DFT results

| compound | symmetry | case | theory | remark | result |
|---|---|---|---|---|---|
| potassium aluminum titanium oxide KAlTi$_2$O$_6$ | C2/c | (110) slab, t$_{film}$ = 13.5 Å | HSE06 hybrid DFT | - | ⟨d$_{NN}$⟩ 1.862 angstrom; film thickness t from the outermost nuclear positions 13.07 angstrom; shortest nearest-neighbor distance 1.732 angstrom |
| Hf$_4$ZrC$_2$N$_3$ (110) surface | C2/m | t$_{film}$ = 9.1 Å | DFT (PBEsol) | - | vacuum work function 3.9 eV |
| Sc-Ag-Zn-In compound Sc$_4$AgZn$_2$In | R$\bar{3}$m | - | HSE12s | - | density of electronic states g(E) within roughly 0.4 eV on either side of the Fermi level 0.548 states/eV per atom |
| Hf$_3$ZrS$_7$Te | P3m1 | Bi incorporated on the Zr sublattice (Bi$_{\mathrm{Zr}}$), 1 in every 4 substituted | r2SCAN+D3(BJ) | - | substitution energy 4.5 eV |
| luzonite Cu$_3$AsS$_4$ | - | Hg incorporated on the Cu sublattice (Hg$_{\mathrm{Cu}}$) (site 1 of 2), 1 in every 15 substituted | DFT (PBEsol) | - | density of electronic states g(E) within roughly 0.4 eV on either side of the Fermi level 0.278 states/eV per atom |
| La-Ir-Pt-Sn compound La$_3$Ir$_2$PtSn$_3$ | P$\bar{6}$2m | (10$\bar{1}$0) slab, t$_{film}$ = 6.5 Å | v2-sregTM | - | vacuum work function 2.6 eV |
| diamond cubic Sn | - | substitutional C (C$_{\mathrm{Sn}}$), 1 in every 32 substituted | r2SCAN meta-GGA | - | density of electronic states g(E) within roughly 0.4 eV on either side of the Fermi level 0.101 states/eV per atom |
| yttrium cobalt aluminum carbide YCo$_2$AlC | Cmcm | Hf incorporated on the Y sublattice (Hf$_{\mathrm{Y}}$), 1 in every 6 substituted | BLYP | doubtful: it includes the strain energy of another functional's geometry | substitution energy 0.6 eV |
| zirconium selenide ZrSe$_3$ | P2$_1$/m | Si incorporated on the Se sublattice (Si$_{\mathrm{Se}}$) (site 2 of 3), 1 in every 24 substituted | r2SCAN+rVV10 | - | lattice constant a 5.319 angstrom; lattice parameter b 3.756 angstrom; length of lattice vector c 9.567 angstrom; average nearest-neighbor distance at the doped site 2.334 angstrom; relative variation of the volume per atom -2.604 % |
| Zr-Fe-Pd compound Zr$_5$Fe$_2$Pd | I4/mcm | Mo incorporated on the Fe sublattice (Mo$_{\mathrm{Fe}}$), 1 in every 8 substituted | MS-B86bl | - | density of electronic states g(E) within roughly 0.4 eV on either side of the Fermi level 0.930 states/eV per atom |
| MgSc2Ir | P4/mmm | - | DFT (PBEsol) | - | density of electronic states g(E) within roughly 0.2 eV on either side of the Fermi level 0.627 states/eV per atom |
| Zr-Pt-Al compound ZrPtAl | P$\bar{6}$2c | Pd incorporated on the Pt sublattice (Pd$_{\mathrm{Pt}}$) (next to 6 Al and 3 Zr), 1 in every 12 substituted | rev-vdW-DF2 | - | density of electronic states g(E) within roughly 0.4 eV on either side of the Fermi level 0.464 states/eV per atom |
| Ag-Cu compound Ag$_4$Cu | Pmmm | (110) slab, t$_{film}$ = 9.1 Å | vdW-DF3-opt1 | - | vacuum work function 4.8 eV |
| scandium indium aluminum nitride ScIn$_4$AlN$_6$ | P3m1 | Cd incorporated on the In sublattice (Cd$_{\mathrm{In}}$) (site 4 of 4), 1 in every 16 substituted | DFT (PBEsol) | doubtful | total spin magnetic moment of the cell 0.250 μB; maximum atom-resolved spin moment 0.061 μB |
| barium strontium magnesium oxide Ba$_2$SrMg$_3$O$_6$ | C2 | - | r2SCAN meta-GGA | - | Debye temperature from elastic wave velocities 403.9 K |
| lutetium molybdenum oxide Lu$_2$MoO$_6$ | I$\bar{4}$2m | (101) slab, t$_{film}$ = 3.9 Å | r2SCAN+rVV10 | - | E$_{vac}$ − E$_{VBM}$ 6.9 eV |
| potassium calcium tin sulfide K$_2$CaSn$_2$S$_4$ | C2/m | (010) slab, t$_{film}$ = 4.0 Å | N12-SX | - | CBM depth below vacuum 2.6 eV |
| monazite-type PbSeO$_4$ (001) surface | - | t$_{film}$ = 3.5 Å | r2SCAN meta-GGA | - | E$_{vac}$ − E$_{VBM}$ 7.6 eV |
| La-Pd-Pt-Ga compound La$_2$Pd$_2$Pt$_4$Ga | C2 | - | rMS-RPBEl | - | density of electronic states g(E) within roughly 0.4 eV on either side of the Fermi level 0.360 states/eV per atom |
| Mn-Co compound MnCo$_2$ | Cmcm | (001) slab, t$_{film}$ = 3.9 Å | r2SCAN meta-GGA | - | net spin moment 2.5 μB/atom |
| Mg4RhPd2Ag | R-3m | - | HSE06 hybrid DFT | - | density of electronic states g(E) within roughly 0.4 eV on either side of the Fermi level 0.333 states/eV per atom |
| Zn$_3$S$_2$Te (10$\bar{1}$0) surface | P6$_3$mc | t$_{film}$ = 10.3 Å | r2SCAN meta-GGA | - | computed minimum direct band gap 0.752 eV |
| Hf3Zr3C2N4 | P3m1 | neutral Zr vacancy (site 3 of 3), 36-atom cell | r2SCAN+SOC | - | density of electronic states g(E) within roughly 0.4 eV on either side of the Fermi level 0.225 states/eV per atom |
| CuAl2-type Ta$_2$Ni (100) surface | - | t$_{film}$ = 12.3 Å | r2SCAN meta-GGA | - | density of electronic states g(E) within roughly 0.2 eV on either side of the Fermi level 0.985 states/eV per atom |